Formula	Space group	System	measured	Functional	Remark	Result
orthorhombic PdS2	Pbca	sheet, 2 layers	-	r2SCAN	-	E_vac − E_CBM 4.47 eV
Sn4Se3S	Pm-3m	-	-	PET-MAD-S 1.6 (machine-learned potential)	-	V/N 26.8 Å^3/atom
Ge₃Si₃N₈	R3, No. 146	neutral native Si interstitial, supercell size: 28 atoms	-	HSE06@PBE	-	computed largest Eg near the Fermi energy 2.267 eV; computed electronic gap between occupied and empty levels 2.267 eV
AgPS3	C2/m	-	-	PBEsol	-	electron band mass 1.47 m_e
CoCu2	Fm-3m	(311) surface, 8.2 Å film	-	PBEsol	doubtful	electronic DOS in a window of about ±0.2 eV centered on the Fermi energy 1.281 states/eV per atom
In2GaAlO6	R3	-	-	PBEsol	-	enthalpy of formation -2.07 eV atom⁻¹
GeSi3O8	Cmmm	-	-	HSE06@PBE	-	computed largest Eg near the Fermi energy 6.091 eV; computed electronic gap between occupied and empty levels 6.091 eV
β-Si₃N₄	P6₃/m, No. 176	(0001) surface, film thickness 5.8 Å	Si3N4 (amorphous): electron affinity 2.1 eV	LDA	-	E_vac − E_CBM 4.17 eV
Sc₂Ta₂GaAs	F222, No. 22	-	-	PBE	-	incompressibility 130 GPa
HfSiC₂	R3m, No. 160	(112̄0) surface, film thickness 9.9 Å	-	rev-vdW-DF2	-	computed band-gap energy 0.76 eV
Hf₄Zr₃TiS₁₆	P3̄m1, No. 164	-	-	rev-vdW-DF2	-	electron band mass 0.58 m_e
Ga3Al5As4Sb4	P3m1	Be substituting for Al (site 4 of 5), 20% Be	-	PBE0	doubtful	M_tot per cell 0.500 Bohr magnetons; largest local spin magnetic moment μ_spin 0.128 Bohr magnetons
NbCrN	P4/nmm	(100) surface, 6.0 Å film	-	CHGNet 0.3.0 (machine-learned potential)	-	surface energy σ 1.60 J/m^2
ZrTa₂C₃	P3̄m1, No. 164	(101̄0) surface, film thickness 8.4 Å	-	WC	doubtful: it includes the strain energy of another functional's geometry	surface energy σ 3.94 J/m^2
HfZr₂NbO₈	Cmm2, No. 35	-	-	WC	doubtful	electronic DOS in a window of about ±0.4 eV centered on the Fermi energy 0.350 states/eV per atom
Mg₂Zn₂SnGe₃O₁₂	R3, No. 146	-	-	PBE	-	density 5.549 g/cm3; mean distance to the closest neighbouring atom 1.950 Å; lattice parameter along the a axis 5.108 Å; lattice constant c 28.13 Å; average bond length from Sn to its 6 closest atoms 2.080 Å; average bond length from Ge to its 6 closest atoms 1.945 Å
WO₂	-	thin film exposing the (100) face, about 10 Å thick, with selenium in place of the outermost oxygen	-	PBEsol	-	vacuum work function 4.12 eV
Ba₂ZrPbO₆	P4/mmm, No. 123	-	-	MACE-MPA-0 (machine-learned potential)	-	V/N 15.9 Å^3/atom
HfZrSi₂O₈	I4̄m2, No. 119	neutral O vacancy (site 2 of 2), 36-atom host supercell, chemical potentials taken from the elemental phases	-	SCAN	doubtful: it includes the strain energy of another functional's geometry	defect formation energy 6.20 eV
CoNi₄Al₅	P4/m, No. 83	-	-	EAM (force field)	-	V/N 11.4 Å^3/atom
AlGa₃TeSeS₂	P1, No. 1	-	-	SevenNet-l3i5 (machine-learned potential)	-	incompressibility 29 GPa
In₄Ga₂P₃As₃	P1, No. 1	-	-	HSE06	-	computed largest Eg near the Fermi energy 0.864 eV; computed electronic gap between occupied and empty levels 0.864 eV
Mg₂SnSiN₄	I4̄, No. 82	-	-	HSE06@PBE	-	computed largest Eg near the Fermi energy 3.547 eV; computed electronic gap between occupied and empty levels 3.547 eV
wurtzite CdTe	-	(112̄0) surface, film thickness 6.9 Å	CdTe (F-43m): ionisation energy 5.8 eV	PBEsol	-	ionization energy 5.47 eV